{"formula": "aluminum on the zirconium site near the interface of a-ZrO2 on a-Al2O3", "case": "d = 2.7 Å from interface 1 into a-ZrO2, local coordination 8 × O", "xc": "HISS", "remark": "one site in one model; shallow levels aren't counted; includes a wider rearrangement of the stack", "energetically favored charge state with the Fermi level at the top of the valence band of amorphous ZrO2 [e]": 1, "stable charge state with the Fermi level at the conduction band minimum of a-ZrO2 [e]": -1}